Calculated properties

Crystal & Symmetry & System & Method & Remark & Result \\
\hline
orthorhombic Hf0.5Zr0.5O2 between TiN(111) electrodes with 5.6 more O per nm² & - & O atom (bonded to 1 Ti at 1.91 Å and 2 Zr at 2.01 to 2.13 Å; 2.5 Å from the defect's centre; 1.9 Å into the orthorhombic Hf0.5Zr0.5O2 from the electrode's outer plane that the polarization points away from) at interstitial O (1.5 Å into the orthorhombic Hf0.5Zr0.5O2 from the electrode's outer plane that the polarization points away from) in a stack & r²SCAN & one small model of the interface; the oxide has a head-to-head domain wall; includes a wider rearrangement of the stack; atoms move off their sites & ground-state Bader charge of O -1.27 e; number of electrons gained by the core-ionized atom in bands within ~1 eV of E$_F$ -0.01 \\
α-Al$_2$O$_3$ & R-3c, rhombohedral & C$_{\mathrm{Al}}$-Y$_{\mathrm{Al}}$, charge +1, atom: O with 1 C at 1.30 Å, 1 Al at 2.02 Å and 1 Y at 2.38 Å, 1.3 Å from the defect & r²SCAN & - & ground-state Bader charge of O -1.36 e; defect-induced change in the Bader charge on oxygen 0.31 e \\
monoclinic HfO$_2$ & - & In$_{\mathrm{Hf}}$-In$_{\mathrm{Hf}}$, charge 0, atom: O with 1 O at 1.50 Å, 1 In at 2.16 Å and 1 Hf at 2.22 Å, 2.2 Å from the defect & r²SCAN & - & ground-state Bader charge of O -0.71 e; defect-induced change in the Bader charge on oxygen 0.58 e \\
HfZrO$_4$ & Pc, monoclinic & La$_{\mathrm{Hf}}$-Mg$_{\mathrm{Hf}}$, -1 charge state, polar o-phase, Hf and Zr ordered on alternate (001) planes & r²SCAN & - & average partial charge from Bader analysis of 2 oxygen atoms 3.8 Å away from the defect center -1.38 e; O Bader charge (one atom, 4.0 Å from the defect center) -1.33 e; O Bader charge (one atom, 4.2 Å from the defect center) -1.33 e \\
monoclinic Ga$_2$O$_3$ & - & Al$_{\mathrm{Ga}}$-In$_{\mathrm{Ga}}$, charge 0, on the Ga site with 6 O at 1.94 to 2.07 Å, atom: O with 1 Ga at 1.83 Å, 1 Al at 1.86 Å and 1 In at 2.10 Å, 1.9 Å from the defect & r²SCAN & - & ground-state Bader charge of O -1.39 e; defect-induced change in the Bader charge on oxygen -0.09 e \\
GaN(10-10) fully covered with Ga-OH and N-H groups (one OH per top Ga, one H per top N) & - & surface O atom (bonded to H, and to Si of the adsorbate; accepting an H bond from N, donating an H bond to O; 0.9 Å above the adsorbate-free surface's top heavy atom) beside reacted SiMe3Cl (split into C3H10OSi (with OH from the slab, with no bond to the surface) and Cl (on Ga)), surface concentration Γ = 1.01 nm⁻² & r2SCAN on r2SCAN+rVV10 geometries & other products may be lower & ground-state Bader charge of O -1.52 e; final-state Bader charge of O, including the core-hole charge -0.92 e \\
hydroxylated (0001) slab of hexagonal La$_2$O$_3$ (OH coverage: 10.0 nm⁻²) & - & surface O atom (bonded to O and 3 La; 2.7 Å below the adsorbate-free surface's top heavy atom) beside reacted F2 (split into 2 × F (on La)), surface concentration Γ = 0.83 nm⁻² & r2SCAN on r2SCAN+rVV10 geometries & one of several forms of this termination; the surface is metastable, as it has a lower form; other products may be lower & ground-state Bader charge of O -0.72 e \\
zircon-type HfSiO$_4$ & - & La$_{\mathrm{Hf}}$-P$_{\mathrm{Si}}$, charge 0, atom: O with 1 P at 1.53 Å, 1 Hf at 2.24 Å and 1 La at 2.51 Å, 1.5 Å from the defect & r²SCAN & - & ground-state Bader charge of O -1.50 e; defect-induced change in the Bader charge on oxygen -0.02 e \\
monoclinic ZrO2 & P21/c & La on Zr's site next to a vacancy of O, charge -1, on the O site with 3 Zr at 2.05 to 2.16 Å & r²SCAN & the vacancy's electrons may be shared out unevenly & average partial charge from Bader analysis of 2 oxygen atoms 3.1 Å away from the defect center -1.33 e; average partial charge from Bader analysis of 3 oxygen atoms 3.3 Å away from the defect center -1.36 e; O Bader charge (one atom, 3.4 Å from the defect center) -1.38 e; O Bader charge (one atom, 3.9 Å from the defect center) -1.37 e; Zr Bader charge (one atom, 4.0 Å from the defect center) 2.65 e; O Bader charge (one atom, 4.9 Å from the defect center) -1.30 e \\
amorphous SiO2 with 4.1 F per nm² & - & surface O atom (bonded to 2 Si, and to Al of the adsorbate; 0.6 Å below the adsorbate-free surface's top heavy atom) beside intact adsorbed AlCl3, coverage 0.69 per nm² & r2SCAN on r2SCAN+rVV10 geometries & one small patch, and a learned potential made the glass; the surface is metastable, as it has a lower form & ground-state Bader charge of O -1.66 e; final-state Bader charge of O, including the core-hole charge -0.97 e \\
one oxygen atom introduced into the amorphous Ti$_{35}$Si$_{22}$N$_{43}$ structure & - & in one cell, at the most stable site, with nearby atoms Si 1.63, Ti 2.02, Ti 2.14 Å away & r²SCAN & a most stable site has a host atom moved to another place, and a lower one may have been missed; a learned potential made the glass & Bader charge Q$_B$ of oxygen -1.51 e; estimated partial volume per O atom 7.0 Å3; ΔM on O incorporation -0.25 Bohr magnetons; displacement of the most displaced host atom (N) 3.84 angstrom \\
Mo(110)-(2×1) with 0.5 ML of O in threefold hollow sites & - & surface O atom (bonded to 3 Mo, and to Ti of the adsorbate; 0.1 Å above the adsorbate-free surface's top heavy atom; one of 2 alike) beside intact adsorbed Ti(NMe2)4, surface concentration Γ = 0.89 nm⁻² & r2SCAN on r2SCAN+rVV10 geometries & at best metastable, as a reacted form is lower & ground-state Bader charge of O -1.18 e; final-state Bader charge of O, including the core-hole charge -0.80 e \\
hydroxylated wurtzite ZnO(10-10) bearing terminal OH, bridging OH and H$_2$O at 3.0, 3.0 and 3.0 per nm² respectively & - & surface O atom (bonded to Zn, and to Si of the adsorbate; accepting an H bond from O; level with the adsorbate-free surface's top heavy atom) beside the adsorbed product of the step O-H* + SiCl4 → O-SiCl3* + HCl, surface concentration Γ = 0.75 nm⁻² & r2SCAN on r2SCAN+rVV10 geometries & the product may have lower forms & ground-state Bader charge of O -1.50 e; final-state Bader charge of O, including the core-hole charge -0.87 e \\
Ti$_3$AlC(001)/m-HfO$_2$(001)/Ti$_3$AlC(001) MIM structure & - & O atom (bonded to 1 Si at 1.67 Å and 2 Hf at 2.13 to 2.24 Å; bonded to the added Si; 4.4 Å into the monoclinic HfO2(001) from the electrode's outer plane) at Si on Hf's site (2.9 Å into the monoclinic HfO2(001) from the electrode's outer plane) in a stack & r²SCAN & one small model of the interface; the stack's own moments are left out & ground-state Bader charge of O -1.54 e; number of electrons gained by the core-ionized atom in bands within ~1 eV of E$_F$ 0.00 \\